DFT results

Q: What does DFT-HSE06 give for Ba3NiO4 in R-3c (+2.4% uniaxial strain along [11-20])?
A: The V/N is 18.6 Å³ per atom.

Q: What does PET-MAD-S 1.6 (machine-learned potential) give for AlBN2 in P-4m2?
A: The V/N is 8.0 Å³ per atom.

Q: What does PET-MAD-S 1.6 (machine-learned potential) give for ZnAlAsS in R3m (+3% biaxial strain in the (10-10) plane)?
A: The V/N is 22.2 Å³ per atom.

Task: estimate the DFT-r2SCAN result for SrSn2TeS2 in C2.
Answer: V/N 28.6 Å³ per atom

Task: estimate the DFT (LDA) result for CaScCu2Ge2 in P-3m1.
Answer: V/N 17.2 Å³ per atom

Task: estimate the MACE-MPA-0 (machine-learned potential) result for TiNb2C2 in R-3m.
Answer: V/N 12.5 Å³ per atom

Task: estimate the PET-OMAD-S (machine-learned potential) result for Ti3Cd in P63/mmc.
Answer: V/N 17.2 Å³ per atom

Q: What does DFT-PBEsol give for Hf4N in Pm-3m?
A: The V/N is 17.6 Å³ per atom.